Computed values

The adsorbed product of the step O-InMe2* + H2O → O-InMe(OH)* + CH4 (earlier: InMe3 binds at O-H and loses Me as CH4) on α-cristobalite SiO2(101) with 4.9 single silanols per nm² (coverage 0.61 per nm²) was studied in r²SCAN on r²SCAN+rVV10 geometries (remark: the product may have lower forms), where its shift of the vacuum level by the adsorbate (relative to the adsorbate-free surface) equals -0.55 eV.
Intact adsorbed RuCpEt(CO)2 on amorphous Al2O3 surface at a coverage of 7.2 OH per nm² (coverage = 0.90/nm2) was studied in r²SCAN on r²SCAN+rVV10 geometries (remark: one small patch, and a learned potential made the glass; the surface is metastable, as it has a lower form), where its shift of the vacuum level by the adsorbate (relative to the adsorbate-free surface) equals -0.43 eV.
Intact adsorbed SiMe3(NMe2) on Si(100)-p(2×2) (clean, buckled dimers) (coverage = 0.85/nm2) was studied in r²SCAN on r²SCAN+rVV10 geometries, where its shift of the vacuum level by the adsorbate (relative to the adsorbate-free surface) equals -1.42 eV.